Computed values

hybrid DFT (HSE06) run on ScPt7 (space group Fm-3m) (remark: doubtful) finished: N(E) within ~0.2 eV of EF = 0.773 states/eV per atom